- low-density a-InGaZnO4 model with ρ = 5.53 g·cm⁻³, In atom (bonded to 5 O and 1 H; to 5 O without the defect; 2.07 Å from the defect) at an O vacancy holding one H (charge +1; as H on metal; the missing O was bonded to 3 In and 1 Ga; nearest metals Ga at 1.9 Å, In at 2.2 Å, In at 2.4 Å, In at 2.6 Å and Zn at 3.3 Å): r²SCAN (remark: not checked against measurements; a learned potential made the glass; includes a lasting rearrangement of the glass; without the cell's charged background, about 0.2 eV higher per unit of positive charge; with the core hole its sign may differ) initial-state chemical shift of the In 1s binding energy from its mean in the defect-free film -0.11 eV, initial-state In 1s core-level shift (CLS) from the same atom's binding energy in the pristine structure 0.14 eV
- a-In-Zn-O (cation ratio In:Zn = 1:2), In atom (bonded to 6 O; 3.80 Å from the defect) at an O vacancy (charge +2; the missing O was bonded to 4 In; nearest metals In at 2.1 Å, In at 2.2 Å, In at 2.4 Å, In at 2.8 Å and Zn at 3.0 Å): r²SCAN (remark: not checked against measurements; a learned potential made the glass; includes a lasting rearrangement of the glass; without the cell's charged background, about 0.2 eV higher per unit of positive charge; with the core hole its sign may differ) initial-state chemical shift of the In 1s binding energy from its mean in the defect-free film -0.01 eV, initial-state In 1s core-level shift (CLS) from the same atom's binding energy in the pristine structure 0.05 eV
- amorphous 4:2:3 indium-gallium-zinc oxide, In atom (bonded to 4 O; to 5 O without the defect; 3.24 Å from the defect) at an O vacancy holding two H (charge +2; as one H on metal and a hydroxyl; the missing O was bonded to 1 In, 1 Ga and 2 Zn; nearest metals Ga at 1.8 Å, Zn at 2.1 Å, In at 2.5 Å, Zn at 2.9 Å and Zn at 3.5 Å): r²SCAN (remark: not checked against measurements; a learned potential made the glass; without the cell's charged background, about 0.2 eV higher per unit of positive charge; with the core hole its sign may differ) initial-state chemical shift of the In 1s binding energy from its mean in the defect-free film 0.19 eV, initial-state In 1s core-level shift (CLS) from the same atom's binding energy in the pristine structure 0.07 eV
- a-In2O3, In atom (neighbours O at 2.12, 2.16, 2.17, 2.20 and 2.33 Å; H at 1.90 Å; nearest metal In at 3.21 Å; 1.9 Å from the defect) at an O vacancy holding two H (charge 0; as two H on metals; the missing O was bonded to 4 In; nearest metals In at 2.0 Å, In at 2.2 Å, In at 2.3 Å, In at 2.6 Å and In at 3.7 Å): r²SCAN (remark: not checked against measurements; a learned potential made the glass; with the core hole its sign may differ) initial-state chemical shift of the In 1s binding energy from its mean in the defect-free film 0.30 eV, initial-state In 1s core-level shift (CLS) from the same atom's binding energy in the pristine structure 0.50 eV